First-principles data

Within PBEsol, Na2Ga2SSe3 (space group C2) is found to have a v_t (polycrystal) of 1.407 km s⁻¹ and a Debye temperature Θ_D from the average sound velocity of 161.7 K.

Sr₂FeO₂F₂ (space group I4/mmm) was studied in PBEsol, where its v_t (polycrystal) equals 3.214 km s⁻¹ and its Debye temperature Θ_D from the average sound velocity equals 440.4 K.

Within PBEsol, Zn₄Se₂STe (space group I4̄2m) is found to have a v_t (polycrystal) of 2.335 km s⁻¹ and a Debye temperature Θ_D from the average sound velocity of 274.1 K.

Within vdW-DF2, SrPdH₄ (space group Immm) is found to have a v_t (polycrystal) of 1.620 km s⁻¹ and a Debye temperature Θ_D from the average sound velocity of 229.6 K.

Y₂Sc₂Se₃S (space group Pm) was studied in MACE-MPA-0 (machine-learned potential), where its v_t (polycrystal) equals 3.114 km s⁻¹ and its Debye temperature Θ_D from the average sound velocity equals 367.9 K.

CdHg2TeSSe (space group P21) was studied in Stillinger-Weber (force field), where its v_t (polycrystal) equals 1.723 km s⁻¹ and its Debye temperature Θ_D from the average sound velocity equals 187.7 K.

Sn₂Si₂CGe₃ (space group Amm2) was studied in LDA, where its v_t (polycrystal) equals 2.918 km s⁻¹ and its Debye temperature Θ_D from the average sound velocity equals 352.9 K.

Within HSE06, SrZrBi₂O₈ (space group C2/m) is found to have a v_t (polycrystal) of 3.083 km s⁻¹ and a Debye temperature Θ_D from the average sound velocity of 422.9 K.

La₂OS₂ (space group Ibam) was studied in PBEsol, where its v_t (polycrystal) equals 2.415 km s⁻¹ and its Debye temperature Θ_D from the average sound velocity equals 289.1 K.

Within PBEsol, BaCa₃Se₄ (space group Cmmm) is found to have a v_t (polycrystal) of 2.636 km s⁻¹ and a Debye temperature Θ_D from the average sound velocity of 287.6 K.

CdZn₃TeS₃ (space group Amm2) was studied in Stillinger-Weber (force field), where its v_t (polycrystal) equals 2.654 km s⁻¹ and its Debye temperature Θ_D from the average sound velocity equals 310.6 K.

Within PBEsol, BaIrCl6 (space group R-3m) is found to have a v_t (polycrystal) of 1.569 km s⁻¹ and a Debye temperature Θ_D from the average sound velocity of 180.0 K.

Experimentally, Ga2O3 (C2/m) has a Debye temperature of 738 K. corundum-type Ga₂O₃ was studied in r2SCAN, where its v_t (polycrystal) equals 3.985 km s⁻¹ and its Debye temperature Θ_D from the average sound velocity equals 621.7 K.

Cd₆Se₃TeS₂ (space group P31m) was studied in Stillinger-Weber (force field), where its v_t (polycrystal) equals 2.399 km s⁻¹ and its Debye temperature Θ_D from the average sound velocity equals 262.4 K.

Within PET-OMAD-S (machine-learned potential), Sc₃AgIr₂ (space group P3̄m1) is found to have a v_t (polycrystal) of 2.111 km s⁻¹ and a Debye temperature Θ_D from the average sound velocity of 274.7 K.

Cd₄SO₃ (space group P4̄3m) was studied in PBEsol, where its v_t (polycrystal) equals 1.561 km s⁻¹ and its Debye temperature Θ_D from the average sound velocity equals 201.0 K.

In₂GaAl₂As₅ (space group I4̄m2) was studied in PBEsol, where its v_t (polycrystal) equals 2.640 km s⁻¹ and its Debye temperature Θ_D from the average sound velocity equals 299.9 K.

W₁₀CuAg (space group Immm) was studied in EAM (force field), where its v_t (polycrystal) equals 2.709 km s⁻¹ and its Debye temperature Θ_D from the average sound velocity equals 356.6 K.

Within rev-vdW-DF2, HgPb₂Br₄ (space group C2/m) is found to have a v_t (polycrystal) of 0.831 km s⁻¹ and a Debye temperature Θ_D from the average sound velocity of 81.55 K.

SrCa₄CdS₆ (space group C2/m) was studied in PBEsol, where its v_t (polycrystal) equals 3.275 km s⁻¹ and its Debye temperature Θ_D from the average sound velocity equals 383.0 K.

Within PET-OMat-S (machine-learned potential), MoWFe₆Si₄ (space group I4/mmm) is found to have a v_t (polycrystal) of 3.800 km s⁻¹ and a Debye temperature Θ_D from the average sound velocity of 561.1 K.

Ba₂SnS₄ (space group P2₁/m) was studied in PBEsol, where its v_t (polycrystal) equals 1.658 km s⁻¹ and its Debye temperature Θ_D from the average sound velocity equals 181.0 K.

Within PET-OMAD-S (machine-learned potential), CdZnHg₂SeTe₃ (space group Cm) is found to have a v_t (polycrystal) of 1.427 km s⁻¹ and a Debye temperature Θ_D from the average sound velocity of 151.7 K.

Within HSE06, LaNiB₂ (space group Amm2) is found to have a v_t (polycrystal) of 2.980 km s⁻¹ and a Debye temperature Θ_D from the average sound velocity of 399.3 K.

MgZn₂Cd₂Te₅ (space group P1) was studied in PBEsol, where its v_t (polycrystal) equals 1.756 km s⁻¹, its Debye temperature Θ_D from the average sound velocity equals 185.9 K and its hole effective mass m_h* harmonically averaged over directions equals 0.211 m0.

Within PET-OMAD-S (machine-learned potential), SnPb₃Te₄ (space group Pm3̄m) is found to have a v_t (polycrystal) of 1.629 km s⁻¹ and a Debye temperature Θ_D from the average sound velocity of 169.0 K.

Within PET-MAD-S 1.6 (machine-learned potential), Rb₂InBiBrCl₅ (space group P1) is found to have a v_t (polycrystal) of 1.232 km s⁻¹ and a Debye temperature Θ_D from the average sound velocity of 125.1 K.

Al2In3N5 (space group Imm2) was studied in r2SCAN, where its v_t (polycrystal) equals 3.688 km s⁻¹ and its Debye temperature Θ_D from the average sound velocity equals 517.1 K.

Within r2SCAN, Ti3N4 (space group C2/m) is found to have a v_t (polycrystal) of 5.633 km s⁻¹ and a Debye temperature Θ_D from the average sound velocity of 844.9 K.

PdPt₄Ag₄ (space group I4/mmm) was studied in PBEsol, where its v_t (polycrystal) equals 1.940 km s⁻¹ and its Debye temperature Θ_D from the average sound velocity equals 260.7 K.

Within PET-OMat-S (machine-learned potential), Ru₄Zr₃Ge (space group Im3̄m) is found to have a v_t (polycrystal) of 2.962 km s⁻¹ and a Debye temperature Θ_D from the average sound velocity of 387.4 K.

Within LDA, Ca₄AsSeSCl (space group I4̄m2) is found to have a v_t (polycrystal) of 3.318 km s⁻¹ and a Debye temperature Θ_D from the average sound velocity of 380.4 K.